Simulation summary

[r²SCAN+rVV10] a free-standing (001) film of 2 cation layers cut from polar orthorhombic (Pca21) HfO2, polar axis c, with 2 H2O taken up on each face per 26 Å² cell, faces named by its polarization as cut (remark: this method missed its lab check; the film left that phase as it relaxed, and what it became depends on the search; rough, as the bare film leaves this phase): ΔE per adsorbed H₂O with respect to the clean film (negative when adsorption is favored) = -1.549 eV
[ωB97M-V//ωB97X-D3(BJ)] gaseous IrO2I, name: iododioxoiridium (remark: not checked against measurements): VIE = 9.81 eV, adiabatic ionization energy = 9.79 eV, electron affinity E(optimized neutral) − E(optimized anion) = 2.69 eV
[ωB97M-V/SMD//B3LYP-D4] aqueous-phase reaction between SiF₃(NHSiH₃) and H₂SO₄ giving SiF₃(OS(O)₂(OH)) and SiH₃(NH₂), undissociated molecules at 1 mol/L in pure water, no explicit solvent (remark: checked against only a few measurements): ΔG of reaction (25 °C) = 19.2 kJ/mol, reaction electronic energy = 18.8 kJ/mol
[r²SCAN+rVV10] tetragonal (P42/nmc) ZrO2 with Nd on 6.25% of the cation sites and compensating vacancies on 1.56% of the O sites, stress-free, one quasi-random Zr30Nd2O63 cell (remark: the cell is held, and may deform if free): effective infrared-active mode frequency = 190 1/cm
[rev-vdW-DF2//r²SCAN+rVV10] bare W(110) surface, inhibitor layer of butylphosphonic acid (bound by BuPO3H2 → PC4H10O3* + ½ H2), 1.48 nm² cell (remark: r2SCAN+rVV10 missed its lab check on layers' densities and losses; its electronic state is in doubt): coverage-dependent reaction energy per added molecule (4.7 to 5.4 molecules per nm²) = -2.09 eV, coverage-dependent reaction energy per added molecule (5.4 to 6.1 molecules per nm²) = 0.38 eV
[scalar-relativistic ωB97M-V] isolated neutral N–In atom pair, lowest electronic state found, classical scattering by the repulsive part of the potential, by centre-of-mass energy (remark: not checked against measurements): momentum-transfer cross section at 100 eV = 2.79 Å², momentum-transfer cross section at 300 eV = 1.63 Å², momentum-transfer cross section at 1000 eV = 0.812 Å², momentum-transfer cross section at 3000 eV = 0.363 Å²
[RPBE ΔSCF on r²SCAN+rVV10 geometries] pristine Ru(0001), Br atom (bonded to 3 Ru of the surface; one of 2 alike) of reacted Br2 (split into 2 × Br (on Ru)), coverage 0.99 per nm² (remark: not checked against measurements; other products may be lower): Br 3d5/2 BE shift vs. Br bound to Br in Br₂(g), with the adsorbate-free surface's work function added = -3.14 eV
[r²SCAN with semicore states] melt-quenched amorphous InGaZnO₄ (quench rate 270 K/ps), O atom (bonded to 1 In, 2 Ga and 1 Zn at 1.89 to 2.27 Å), defect-free, quenched sample 6 (remark: such values missed their lab check; a learned potential made the glass): ¹⁷O quadrupolar coupling constant C_Q = 1.78 MHz
[RPBE] S at the coincidence interface of Rh(111) with TiN(001), one solute atom per 1.00 nm², matched at 16:11 surface cells, rotated by 4.3°, TiN strained by 2.4% and -0.8% (remark: the same calculation in r2SCAN missed its lab check; an idealized interface, with no sites tried inside the TiN): Rice-Wang change in work of separation per solute atom, solute on the TiN fracture surface (negative if embrittling) = -0.66 eV
[rev-vdW-DF2] *SiCl₂I₂ → *SiClI₂ + *Cl on t-WSi₂(112) (tetragonal phase, Si-terminated) (remark: further bonds break past the saddle): Cl-Si separation at the saddle point for the dissociating bond = 3.34 Å, transition-state imaginary-mode wavenumber with immobile slab atoms, sign dropped = 73 1/cm, Bader charge on the adsorbate in the transition state (net) = -1.21 e, zero-point energy correction to the forward activation energy = -0.01 eV
[r²SCAN] Al₃Sc (#221), cleavage on the (100) plane, L12 structure, cut between atomic planes 2.04 Å apart, with Al and Sc outermost on one side and Al on the other: traction at a rigid opening displacement of 0.15 Å = 9.72 GPa, traction at a rigid opening displacement of 0.3 Å = 16.2 GPa, traction at a rigid opening displacement of 0.45 Å = 20.0 GPa, traction at a rigid opening displacement of 0.6 Å = 21.5 GPa, traction at a rigid opening displacement of 0.67 Å = 21.7 GPa, traction at a rigid opening displacement of 0.8 Å = 21.2 GPa
[rev-vdW-DF2 on r²SCAN+rVV10 geometries] a-SiCN:H with 39 at.% H (modeled as Si₃₆N₂₂C₂₈H₅₄), reaction Si-C + HCl → Si-Cl + H-C of one molecule with one Si-C bond, at one 1.89 Å bond picked for a low transition state and for a low product, with the attacked Si bonded to 1 H, 1 N and 2 C, and the leaving C to 1 H and 3 Si at angles of 90°, 110° and 146° to the bond (remark: barely checked against measurements; the glass is a bond-switching model; probably about 0.2 eV too low, to judge by coupled cluster on molecules; the highest of 2 saddles): saddle-point energy (isolated molecule + pristine glass taken as zero) = 0.34 eV, energy barrier relative to the most stable pre-reaction complex at the bond = 0.79 eV